Computed values

r²SCAN predicts that the Sn5Pd5Nd3 (313) surface (space group No. 12) (remark: on (313), with the saddle 0.27 eV below the gas) has an activation barrier E_a for dissociative adsorption of H2O(g) calculated with the r2SCAN functional of 0.00 eV.
HSE06 predicts that ZnBa2TeO6 (space group No. 225) has a magnetization M of 0.0 Bohr magnetons per atom.